Simulation summary

crystal, space group, case, method, remark, result, experiment
Al₂Be₂O₁₁Sm₄(101) surface, C2, -, DFT-r2SCAN, -, surface energy 1.3 J m-2, -
As₆Hg₇MoP₇, R3, -, r2SCAN+rVV10, -, V/N 24 Å3/atom, -
SrIrO4, Pnma, -, DFT-HSE06, -, calculated smallest direct gap 1.39 eV, -
Mo₂₆Sb, Im-3m, -, DFT (LDA), -, G-modulus 122 GPa; Young's modulus (Y) 320 GPa, -
AcSn₃(01-12) surface, R-3m, -, DFT-r2SCAN, -, surface energy 0.6 J m-2, -
As₂BaNi(001) surface, Cmcm, no spin, DFT-r2SCAN, -, surface energy 0.6 J m-2, -
CdGa₃GeY₂(151) surface, Cmcm, -, DFT-r2SCAN, -, surface energy 0.9 J m-2, -
HgI₃Rb, P2₁/c, -, DFT-HSE06, -, calculated energy gap 3.1 eV, -
BiRhTeO6, P-31c, -, DFT-r2SCAN, -, magnetic moment per atom 0.0 μB per atom, -
N₆Sc₇Tl₂(0001) surface, P6₃/mmc, -, r2SCAN+rVV10, -, surface energy 0.9 J m-2, -
CuMgTe₃Zn, C2/m, -, r2SCAN+rVV10, the magnetic order is undecided, magnetic moment per atom 0.0 μB per atom, -
C14 MgCo2, P63/mmc, -, DFT-r2SCAN, -, D_calc 5.97 g/cm³; energy relative to the most stable decomposition products 24 meV atom⁻¹; cohesive energy Ec 3.70 eV per atom; total DOS at the Fermi energy 0.78 per eV per atom, -
Cu₂NdO₄(21-1) surface, C2/c, on: anion, DFT-r2SCAN, -, ΔE_H* (anion site) -1.99 eV, -
B₁₃Li₃N₁₄(001) surface, Pm, -, r2SCAN+rVV10, -, surface energy 0.4 J m-2, -
FeMn₂Rh₄Sn, Pmmn, -, DFT-r2SCAN, -, V/N 15 Å3/atom, -
NO₂TaTi₂, C2/m, -, DFT-r2SCAN, -, V/N 11 Å3/atom, -
O₄₈Pb₁₅PoZr₁₆, P1, -, DFT-r2SCAN, -, D_calc 7.90 g/cm³; energy relative to the most stable decomposition products 61 meV atom⁻¹; cohesive energy Ec 6.07 eV per atom, -
O₂Si, P2/c, -, DFT-HSE06, -, calculated energy gap 7.6 eV, "O2Si (amorphous, fused silica): band gap 8.9 eV"
InRh₂Ti, C2/m, -, DFT-r2SCAN, -, magnetic moment per atom 0.0 μB per atom, -
N₂SnZn, P-4m2, -, DFT-r2SCAN, -, r2SCAN electronic dielectric constant 8.47, -
CNNdTh, P4/nmm, -, DFT-r2SCAN, -, V/N 18 Å3/atom, -
AlW₃, Pm-3n, -, DFT-r2SCAN, -, K0 268 GPa, -
As₃KRu₃Sr, P4/nmm, -, r2SCAN+rVV10, -, D_calc 6.55 g/cm³; energy relative to the most stable decomposition products 3 meV atom⁻¹; cohesive energy Ec 4.66 eV per atom; total DOS at the Fermi energy 0.31 per eV per atom, -
KO₂Sb, C2/c, -, r2SCAN+rVV10, -, E_form -1.7 eV per atom, -
CsP₃Pa₂, P-3m1, -, DFT-r2SCAN, -, V/N 28 Å3/atom, -
Ge₂O₆Ti, C2, -, DFT-HSE06, -, calculated energy gap 6.1 eV, -
BiRbTe₂, R-3m, -, DFT-r2SCAN, -, V/N 39 Å3/atom, -
Bi₃O₂S₃, I4/mmm, -, r2SCAN+D4, -, Wulff shape elongation 1; particle flatness (Wulff model) 1.89; surface area fraction of the dominant form on the equilibrium crystal shape 47 %; Wulff-averaged surface energy 0.43 J m-2; energy of formation of a 5 nm nanocrystal -0.750 eV per atom; sphericity of the Wulff shape 0.84, -
NaBa2ReO6, Fm-3m, -, DFT-r2SCAN, -, D_calc 6.75 g/cm³; energy relative to the most stable decomposition products -100 meV atom⁻¹; cohesive energy Ec 5.50 eV per atom, -
Fe₁₂KSb₃Sn₃, P-62m, -, DFT-r2SCAN, -, largest atom-resolved magnetic moment 2.76 μ_B; magnetization 1.06 T; magnitude of the spin polarisation P at the Fermi energy 24 %; magnetic energy difference ΔE = E_other − EFM (lowest-energy other order) 17 meV per magnetic atom, -
chalcopyrite As₂BeGe(116) surface, -, -, DFT-r2SCAN, -, surface energy 1.0 J m-2, -
TeO3, R-3c, face: (0 1 2), a search for surface states (r2SCAN+rVV10), a learned potential puts a cut that couldn't be used 0.21 J/m² lower, calculated band gap at the surface 0.69 eV, -